Calculated properties

compound, space group, case, functional, surface energy [J/m2]
RbWCl6, R-3m, "(11-20) surface, 9.5 Å film", PET-MAD-S 1.6 (machine-learned potential), 0.1